Simulation summary

We ran r2SCAN+rVV10 on C12H14Cl2N2O2 (space group No. 15) and found that its mean atoms-in-molecules (AIM) basin volume for C is 9.2 Å³, its mean atoms-in-molecules (AIM) basin volume for H is 5.6 Å³, its mean atoms-in-molecules (AIM) basin volume for O is 16.8 Å³, its mean atoms-in-molecules (AIM) basin volume for N is 13.7 Å³ and its mean atoms-in-molecules (AIM) basin volume for Cl is 29.8 Å³.